Sr2Sc2(B2O5)(BO3)2 [P-1] by r2SCAN0, of the electrons alone, at long wavelengths => birefringence 0.099, real part of the refractive index 1.711
rubidium tetratitanate (Rb2Ti4O9) [C2/m] by r2SCANh, of the electrons alone, at long wavelengths => birefringence 0.242, real part of the refractive index 1.972
BaZnGeSe4 [Ama2] by r2SCAN, of the electrons alone, at long wavelengths => birefringence 0.231, real part of the refractive index 2.355
CdV2O6 [C2/m] by HSE06, of the electrons alone, at long wavelengths => birefringence 0.151, real part of the refractive index 1.937
Cs3Tl(SO4)2 [Pmn21] by r2SCAN, of the electrons alone, at long wavelengths => birefringence 0.014, real part of the refractive index 1.629
LiNbO3-type zinc tin trioxide by r2SCAN, of the electrons alone, at long wavelengths => birefringence 0.035, real part of the refractive index 2.080
InAl2N3 [Cmc21] by HSEsol, of the electrons alone, at long wavelengths => birefringence 0.042, real part of the refractive index 2.200
orthorhombic germanium disulphide [Fdd2] by r2SCAN, of the electrons alone, at long wavelengths => birefringence 0.197, real part of the refractive index 2.200; vs measured: refractive index = 2.25 (orthorhombic, single crystal, least principal value, yellow light)
α-cristobalite gallium(III) phosphate by B3LYP, of the electrons alone, at long wavelengths => birefringence 0.005, real part of the refractive index 1.507; vs measured: GaPO4 (quartz type, P3121): refractive index = 1.603 (at 589 nm)
yttrium hafnate pyrochlore by PBE0, of the electrons alone, at long wavelengths => birefringence 0.000, real part of the refractive index 1.988
strontium dialuminate (SrAl4O7) [C2/c] by r2SCAN0, of the electrons alone, at long wavelengths => birefringence 0.031, real part of the refractive index 1.588; vs measured: refractive index = 1.623 (at 589 nm, middle principal value)
Sr2P6O17 [P21] by r2SCAN, of the electrons alone, at long wavelengths => birefringence 0.008, real part of the refractive index 1.586